Relaxed structures from a DFT study of Cd on Al's site at the Sb core of the 90° Shockley partial in AlSb (F-43m)

They can include metastable forms and reference structures, such as a clean host or a free molecule. Learned potentials proposed many of the starting structures, and made any amorphous part.

The defect in the dipole's cell (Al287CdSb288, charge -1), relaxed in r2SCAN:
576
Lattice="21.3824 -21.4636 0.0156 23.9224 21.4636 -0.0279 0 0 17.4789" pbc="T T T"
Sb 22.246 -18.337 0.013
Al 24.747 -17.431 0.015
Sb 24.636 -14.755 0.009
Sb 17.068 -14.744 0.013
Al 19.599 -13.85 0.015
Sb 11.957 -11.168 0.024
Sb 19.559 -11.17 0.012
Al 22.088 -10.281 0.009
Sb 22.109 -7.602 0.016
Al 32.154 -6.771 0.035
Al 9.371 -6.662 0.018
Al 17.094 -6.691 0.001
Al 24.631 -6.703 0.014
Sb 32.188 -4.084 0.009
Sb 9.278 -3.984 0.019
Sb 24.783 -4.022 0.005
Al 4.173 -3.115 0.015
Al 19.796 -3.128 0
Sb 20.172 -0.467 -0.004
Al 1.228 0.455 0.026
Sb 23.033 3.123 -0.003
Sb 38.584 3.089 0.016
Al 25.569 4.038 -0.002
Al 41.108 4.04 -0.006
Al 18.131 4.079 0.001
Sb 18.205 6.733 0.006
Sb 25.69 6.715 0.001
Sb 33.326 6.663 0.04
Al 20.704 7.614 0
Al 28.224 7.607 0.008
Al 35.871 7.586 0.005
Sb 13.226 10.221 -0.001
Sb 20.729 10.281 0.005
Sb 28.266 10.288 0.003
Al 15.72 11.115 0.034
Al 23.23 11.188 -0.003
Al 30.798 11.183 0.017
Sb 23.192 13.864 -0.007
Sb 30.772 13.868 -0.002
Al 18.204 14.668 0.003
Al 25.7 14.764 -0.009
Sb 25.582 17.44 -0.018
Al 20.541 18.312 -0.016
Sb 3.781 -0.45 0.095
Al 8.662 0.435 0.063
Al 33.302 3.96 0.096
Sb 15.725 13.775 0.093
Al 34.708 -3.289 0.208
Al 15.101 0.67 0.317
Sb 35.244 -0.674 0.736
Al 12.735 0.662 1.401
Sb 37.889 -0.668 1.935
Sb 13.324 -3.889 2.019
Al 13.261 -6.592 2.117
Sb 31.342 -0.5 2.127
Al 26.477 0.465 2.105
Sb 11.943 3.169 2.056
Al 7.07 4.082 2.14
Al 9.481 7.638 2.118
Sb 18.486 -18.32 2.196
Al 21.001 -17.418 2.199
Sb 20.873 -14.745 2.195
Sb 28.369 -14.721 2.169
Al 15.753 -13.886 2.199
Al 23.389 -13.853 2.192
Sb 15.747 -11.183 2.191
Sb 23.346 -11.179 2.188
Sb 30.832 -11.175 2.163
Al 33.356 -10.365 2.182
Al 18.289 -10.279 2.198
Al 25.857 -10.275 2.187
Al 10.694 -10.225 2.213
Sb 33.341 -7.717 2.206
Sb 18.324 -7.59 2.205
Sb 25.881 -7.603 2.186
Sb 10.707 -7.513 2.2
Al 20.867 -6.703 2.2
Al 28.4 -6.728 2.172
Sb 5.494 -3.989 2.208
Sb 21.012 -4.022 2.201
Sb 28.495 -4.047 2.177
Al 38.255 -3.313 2.191
Al 31.009 -3.183 2.191
Al 15.972 -3.069 2.158
Al 23.558 -3.113 2.184
Al 8.021 -3.035 2.244
Sb 23.915 -0.445 2.167
Al 19.049 0.441 2.216
Al 42.79 0.476 2.156
Sb 4.609 3.12 2.182
Sb 19.301 3.114 2.187
Sb 26.839 3.132 2.172
Al 37.179 3.897 2.198
Al 21.81 4.025 2.187
Al 29.415 4.01 2.185
Al 14.393 4.136 2.153
Sb 37.132 6.617 2.182
Sb 21.931 6.7 2.185
Sb 29.504 6.699 2.188
Sb 14.462 6.773 2.193
Al 16.97 7.601 2.195
Al 24.442 7.615 2.186
Al 32.059 7.573 2.234
Sb 16.982 10.256 2.211
Sb 24.486 10.294 2.184
Sb 32.091 10.281 2.203
Al 19.475 11.155 2.193
Al 27.005 11.2 2.185
Sb 19.449 13.823 2.199
Sb 26.984 13.881 2.178
Al 21.933 14.741 2.185
Al 29.507 14.793 2.185
Sb 21.801 17.415 2.169
Al 24.288 18.332 2.165
Sb 23.928 21.004 2.173
Al 35.836 -6.868 2.304
Sb 16.555 -0.453 2.252
Al 5.105 0.465 2.252
Sb 34.533 3.038 2.327
Sb 35.791 -4.212 2.426
Sb 7.707 -0.363 2.413
Al 33.789 0.453 2.661
Sb 12.776 -0.404 3.934
Al 38.898 0.452 4.238
Sb 14.5 -7.517 4.34
Al 12.168 -2.999 4.264
Sb 27.593 -0.456 4.33
Sb 41.487 -0.461 4.279
Al 30.098 0.461 4.257
Sb 15.562 3.095 4.312
Al 41.103 4.03 4.345
Al 10.742 4.121 4.266
Sb 10.724 6.776 4.292
Al 20.544 18.333 4.347
Sb 22.256 -18.331 4.383
Al 24.758 -17.428 4.384
Sb 17.067 -14.755 4.377
Sb 24.633 -14.758 4.377
Al 19.599 -13.859 4.378
Al 27.134 -13.861 4.37
Sb 11.957 -11.182 4.39
Sb 19.566 -11.179 4.375
Sb 27.08 -11.195 4.37
Al 22.094 -10.287 4.373
Al 29.588 -10.324 4.357
Al 14.484 -10.227 4.366
Sb 29.573 -7.67 4.366
Sb 22.129 -7.609 4.372
Al 32.098 -6.899 4.373
Al 17.063 -6.657 4.384
Al 24.653 -6.706 4.369
Al 9.453 -6.535 4.391
Sb 32.086 -4.259 4.361
Sb 39.482 -4.107 4.405
Sb 17.169 -3.969 4.394
Sb 24.78 -4.028 4.364
Sb 9.484 -3.805 4.394
Al 4.147 -3.126 4.381
Al 19.761 -3.106 4.381
Al 27.305 -3.132 4.36
Sb 3.779 -0.456 4.376
Al 15.28 0.414 4.412
Al 1.253 0.465 4.356
Al 22.714 0.456 4.389
Sb 23.046 3.125 4.369
Sb 30.664 3.098 4.393
Sb 38.56 3.113 4.363
Sb 8.245 3.259 4.357
Al 18.061 4 4.365
Al 25.582 4.037 4.359
Sb 33.32 6.644 4.444
Sb 18.177 6.674 4.376
Sb 25.705 6.72 4.365
Al 13.222 7.636 4.366
Al 20.681 7.578 4.37
Al 28.238 7.626 4.366
Al 35.87 7.569 4.375
Sb 20.721 10.25 4.37
Sb 13.213 10.282 4.374
Sb 28.291 10.315 4.366
Al 15.732 11.102 4.402
Al 23.22 11.17 4.37
Al 30.828 11.233 4.377
Sb 15.719 13.752 4.448
Sb 23.193 13.847 4.365
Sb 30.84 13.938 4.365
Al 18.19 14.686 4.386
Al 25.695 14.753 4.362
Sb 25.564 17.427 4.352
Sb 20.156 -0.446 4.453
Al 33.288 3.936 4.513
Al 34.508 -3.313 4.607
Al 8.826 0.67 4.697
Sb 34.006 -0.687 5.145
Al 11.186 0.654 5.78
Sb 31.347 -0.672 6.31
Sb 11.915 3.166 6.433
Sb 15.767 -11.151 6.545
Sb 30.834 -11.179 6.544
Sb 18.34 -7.59 6.549
Al 13.256 -6.594 6.547
Sb 21.024 -4.029 6.549
Sb 13.314 -3.887 6.539
Al 30.962 -3.308 6.543
Sb 37.895 -0.515 6.475
Al 26.461 0.481 6.539
Al 42.773 0.461 6.467
Al 14.414 4.022 6.506
Al 29.379 4.044 6.548
Sb 14.447 6.685 6.523
Al 9.488 7.627 6.496
Sb 19.46 13.795 6.546
Sb 26.972 13.861 6.547
Al 21.934 14.746 6.544
Al 29.493 14.765 6.545
Sb 21.805 17.425 6.534
Al 24.294 18.341 6.535
Sb 23.953 21.018 6.511
Sb 18.461 -18.333 6.561
Al 20.984 -17.432 6.566
Sb 20.862 -14.756 6.566
Sb 28.367 -14.714 6.572
Al 23.38 -13.865 6.565
Al 15.796 -13.84 6.561
Sb 23.334 -11.189 6.562
Al 18.307 -10.269 6.557
Al 25.846 -10.291 6.555
Al 33.348 -10.334 6.575
Al 10.695 -10.231 6.574
Sb 33.335 -7.683 6.568
Sb 25.861 -7.622 6.557
Sb 10.706 -7.519 6.572
Al 35.843 -6.86 6.642
Al 28.38 -6.766 6.563
Al 20.88 -6.704 6.55
Sb 28.445 -4.097 6.555
Sb 5.468 -4.024 6.557
Al 38.215 -3.2 6.568
Al 7.982 -3.059 6.559
Al 23.569 -3.119 6.552
Al 15.929 -3.037 6.603
Sb 23.938 -0.455 6.562
Al 18.836 0.448 6.623
Al 4.892 0.454 6.604
Sb 4.603 3.13 6.559
Sb 19.276 3.106 6.556
Sb 26.821 3.146 6.553
Al 21.798 4.012 6.55
Al 37.275 4.017 6.583
Al 7.074 4.09 6.57
Sb 21.924 6.691 6.555
Sb 29.491 6.725 6.558
Sb 37.19 6.703 6.558
Al 16.947 7.571 6.559
Al 24.439 7.601 6.551
Al 32.042 7.604 6.598
Sb 16.974 10.232 6.582
Sb 24.482 10.28 6.554
Sb 32.084 10.301 6.569
Al 19.473 11.129 6.554
Al 27.001 11.182 6.552
Sb 35.802 -4.204 6.722
Sb 7.379 -0.44 6.654
Sb 34.738 3.086 6.702
Sb 16.225 -0.368 6.773
Al 35.464 0.495 7.03
Sb 11.152 -0.429 8.295
Al 11.796 -3.026 8.626
Al 39.145 0.443 8.608
Al 30.355 0.475 8.606
Al 10.752 4.105 8.631
Sb 24.636 -14.755 8.75
Al 27.126 -13.814 8.744
Sb 19.559 -11.17 8.748
Sb 27.094 -11.151 8.743
Al 14.497 -10.258 8.737
Al 22.087 -10.281 8.746
Al 29.611 -10.278 8.733
Sb 14.537 -7.566 8.708
Sb 22.108 -7.602 8.74
Sb 29.626 -7.611 8.749
Al 17.093 -6.691 8.741
Al 24.63 -6.704 8.734
Sb 39.476 -4.135 8.724
Sb 17.228 -4.016 8.736
Sb 24.781 -4.023 8.739
Al 19.796 -3.128 8.741
Al 27.313 -3.12 8.74
Sb 20.172 -0.467 8.738
Sb 27.767 -0.453 8.659
Sb 41.652 -0.469 8.686
Al 22.699 0.457 8.725
Sb 8.308 3.121 8.723
Sb 23.033 3.123 8.739
Sb 30.695 3.132 8.704
Sb 15.64 3.257 8.734
Al 25.569 4.038 8.739
Al 41.107 4.039 8.732
Al 18.131 4.079 8.743
Sb 18.205 6.733 8.749
Sb 25.69 6.715 8.742
Sb 10.716 6.756 8.679
Al 13.231 7.578 8.704
Al 20.704 7.614 8.742
Al 28.224 7.607 8.748
Al 35.871 7.585 8.743
Sb 13.228 10.217 8.709
Sb 20.729 10.281 8.747
Sb 28.266 10.288 8.743
Al 23.23 11.188 8.738
Sb 23.192 13.864 8.735
Sb 30.772 13.868 8.739
Al 18.205 14.665 8.719
Al 25.7 14.764 8.732
Sb 25.582 17.44 8.722
Al 20.543 18.312 8.722
Sb 22.246 -18.337 8.753
Al 24.747 -17.431 8.755
Sb 17.068 -14.745 8.751
Al 19.598 -13.851 8.752
Sb 11.957 -11.169 8.763
Al 32.151 -6.767 8.751
Al 9.371 -6.662 8.759
Sb 32.185 -4.08 8.772
Sb 9.278 -3.984 8.759
Al 4.173 -3.115 8.755
Sb 3.78 -0.45 8.834
Al 8.662 0.434 8.802
Al 1.228 0.455 8.766
Sb 38.583 3.087 8.755
Al 33.303 3.955 8.83
Sb 33.326 6.66 8.776
Al 15.721 11.113 8.763
Al 30.798 11.183 8.757
Sb 15.726 13.773 8.8
Al 34.706 -3.292 8.964
Al 15.1 0.67 9.059
Sb 35.241 -0.675 9.482
Al 12.735 0.664 10.142
Sb 37.888 -0.672 10.675
Sb 33.394 -7.75 10.833
Sb 13.325 -3.888 10.759
Al 26.481 0.463 10.849
Sb 11.942 3.172 10.797
Sb 18.482 -18.322 10.935
Al 20.997 -17.421 10.938
Sb 20.869 -14.749 10.933
Sb 28.368 -14.724 10.91
Al 15.754 -13.885 10.937
Al 23.383 -13.857 10.931
Sb 15.748 -11.182 10.93
Sb 23.339 -11.183 10.926
Sb 30.833 -11.168 10.915
Al 33.365 -10.363 10.892
Al 18.291 -10.279 10.936
Al 25.849 -10.278 10.931
Sb 18.329 -7.591 10.942
Sb 25.851 -7.605 10.909
Sb 10.708 -7.513 10.94
Al 20.873 -6.705 10.934
Al 28.366 -6.736 10.928
Al 13.262 -6.592 10.857
Sb 28.5 -4.051 10.917
Sb 5.493 -3.99 10.947
Sb 21.014 -4.024 10.939
Al 38.246 -3.319 10.931
Al 15.973 -3.067 10.9
Al 23.562 -3.118 10.925
Sb 31.34 -0.474 10.856
Sb 23.919 -0.449 10.907
Al 42.787 0.474 10.895
Sb 4.608 3.117 10.922
Sb 19.301 3.116 10.929
Sb 26.842 3.13 10.911
Al 37.179 3.9 10.936
Al 21.81 4.025 10.928
Al 29.418 4.007 10.921
Al 7.069 4.081 10.879
Al 14.388 4.149 10.89
Sb 37.133 6.62 10.92
Sb 21.929 6.701 10.928
Sb 29.506 6.696 10.925
Sb 14.452 6.788 10.927
Al 9.477 7.648 10.86
Al 16.963 7.607 10.933
Al 24.441 7.615 10.927
Sb 24.484 10.294 10.926
Sb 32.092 10.279 10.941
Al 19.467 11.158 10.931
Al 27.003 11.198 10.926
Sb 19.432 13.827 10.932
Sb 26.981 13.88 10.921
Al 21.92 14.739 10.921
Al 29.505 14.792 10.926
Sb 21.798 17.413 10.909
Al 24.285 18.329 10.904
Sb 23.925 21 10.91
Al 10.695 -10.225 10.952
Al 35.841 -6.878 11.015
Al 31.008 -3.151 10.956
Al 8.02 -3.036 10.983
Sb 16.555 -0.45 10.995
Al 19.049 0.442 10.958
Al 5.104 0.463 10.992
Al 32.061 7.571 10.971
Sb 16.972 10.262 10.95
Sb 34.535 3.045 11.064
Sb 35.787 -4.221 11.175
Sb 7.706 -0.364 11.152
Al 33.787 0.465 11.405
Sb 12.775 -0.403 12.675
Al 12.168 -2.998 13.004
Sb 41.484 -0.462 13.018
Al 30.105 0.467 13.001
Al 38.896 0.452 12.977
Al 10.74 4.126 13.005
Sb 10.722 6.78 13.032
Sb 22.248 -18.34 13.122
Al 24.749 -17.44 13.124
Sb 17.065 -14.755 13.116
Sb 24.618 -14.775 13.117
Al 19.597 -13.86 13.117
Al 27.116 -13.881 13.11
Sb 11.96 -11.179 13.129
Sb 19.564 -11.181 13.115
Sb 27.057 -11.227 13.109
Al 22.091 -10.289 13.113
Al 29.547 -10.32 13.095
Al 14.487 -10.226 13.105
Sb 29.464 -7.702 13.104
Sb 22.125 -7.611 13.111
Sb 14.505 -7.516 13.079
Cd 32.097 -6.972 13.108
Al 17.07 -6.657 13.124
Al 24.648 -6.71 13.109
Al 9.453 -6.536 13.13
Sb 32.08 -4.215 13.089
Sb 39.477 -4.106 13.146
Sb 17.172 -3.969 13.133
Sb 24.783 -4.032 13.104
Sb 9.484 -3.805 13.133
Al 4.144 -3.128 13.121
Al 19.765 -3.109 13.12
Al 27.31 -3.136 13.1
Sb 3.776 -0.459 13.115
Sb 27.6 -0.458 13.071
Al 1.248 0.458 13.095
Al 22.719 0.453 13.128
Sb 15.557 3.108 13.052
Sb 23.049 3.122 13.108
Sb 30.667 3.104 13.134
Sb 38.557 3.115 13.102
Sb 8.245 3.26 13.097
Al 18.058 4.006 13.105
Al 25.585 4.034 13.099
Al 41.101 4.029 13.084
Sb 18.17 6.68 13.115
Sb 25.706 6.717 13.104
Al 20.675 7.582 13.109
Al 28.24 7.621 13.106
Al 35.872 7.572 13.114
Al 13.215 7.655 13.105
Sb 13.199 10.3 13.112
Sb 20.712 10.254 13.11
Sb 28.292 10.312 13.106
Al 15.718 11.111 13.142
Al 23.213 11.171 13.11
Al 30.828 11.231 13.116
Sb 23.18 13.847 13.105
Sb 30.84 13.937 13.104
Al 18.173 14.685 13.126
Al 25.686 14.75 13.102
Sb 25.561 17.424 13.091
Al 20.539 18.331 13.086
Sb 20.16 -0.448 13.192
Al 15.277 0.423 13.152
Sb 33.323 6.648 13.183
Sb 15.702 13.759 13.187
Al 34.483 -3.292 13.343
Al 33.291 3.941 13.252
Al 8.825 0.67 13.436
Sb 34.016 -0.662 13.891
Al 11.186 0.657 14.519
Sb 31.359 -0.649 15.063
Sb 37.895 -0.511 15.216
Al 42.771 0.46 15.206
Sb 11.914 3.169 15.172
Al 14.409 4.037 15.248
Al 9.484 7.639 15.233
Sb 18.458 -18.334 15.301
Al 20.98 -17.435 15.306
Sb 20.858 -14.759 15.307
Sb 28.366 -14.717 15.31
Al 23.375 -13.868 15.304
Al 15.799 -13.836 15.302
Sb 23.328 -11.193 15.303
Sb 30.835 -11.169 15.27
Sb 15.769 -11.149 15.286
Al 18.309 -10.269 15.298
Al 25.838 -10.293 15.29
Al 33.356 -10.329 15.34
Al 10.696 -10.23 15.313
Sb 18.346 -7.589 15.292
Sb 25.831 -7.623 15.313
Sb 10.707 -7.518 15.31
Al 28.347 -6.774 15.285
Al 20.887 -6.706 15.295
Al 13.258 -6.593 15.285
Sb 28.452 -4.101 15.293
Sb 5.467 -4.024 15.296
Sb 21.028 -4.03 15.29
Sb 13.315 -3.887 15.278
Al 30.966 -3.286 15.252
Al 38.205 -3.199 15.307
Al 7.981 -3.059 15.298
Al 23.574 -3.123 15.291
Al 15.93 -3.036 15.34
Sb 23.943 -0.458 15.302
Al 4.891 0.452 15.343
Al 26.467 0.479 15.278
Sb 4.602 3.127 15.298
Sb 19.275 3.107 15.293
Sb 26.824 3.144 15.294
Al 21.798 4.012 15.287
Al 29.384 4.04 15.293
Al 37.278 4.025 15.324
Al 7.073 4.089 15.31
Sb 14.437 6.703 15.268
Sb 21.922 6.691 15.292
Sb 29.493 6.722 15.3
Sb 37.193 6.71 15.298
Al 16.941 7.579 15.301
Al 24.438 7.6 15.288
Al 32.043 7.604 15.338
Sb 16.964 10.24 15.323
Sb 24.48 10.28 15.291
Sb 32.085 10.301 15.308
Al 19.464 11.133 15.296
Al 27 11.181 15.29
Sb 19.442 13.799 15.293
Sb 26.969 13.86 15.284
Al 21.92 14.745 15.286
Al 29.491 14.764 15.283
Sb 21.801 17.424 15.274
Al 24.291 18.338 15.276
Sb 23.951 21.015 15.252
Sb 33.386 -7.712 15.41
Al 35.851 -6.867 15.41
Sb 35.795 -4.205 15.448
Sb 7.379 -0.441 15.393
Al 18.837 0.449 15.36
Sb 34.741 3.104 15.448
Sb 16.225 -0.367 15.509
Al 35.469 0.517 15.771
Sb 11.152 -0.429 17.033
Al 39.147 0.445 17.346
Sb 14.538 -7.565 17.448
Al 11.796 -3.026 17.364
Sb 27.771 -0.452 17.401
Sb 41.653 -0.469 17.428
Al 30.362 0.472 17.352
Al 10.752 4.106 17.37
Sb 10.715 6.757 17.414
Al 27.126 -13.813 17.48
Sb 27.094 -11.151 17.477
Al 14.498 -10.258 17.476
Al 29.611 -10.277 17.457
Sb 29.627 -7.61 17.468
Sb 39.473 -4.133 17.463
Sb 17.229 -4.016 17.474
Al 27.316 -3.119 17.466
Al 22.699 0.457 17.461
Sb 8.308 3.122 17.462
Sb 30.697 3.13 17.456
Sb 15.639 3.257 17.469
Al 13.23 7.58 17.465
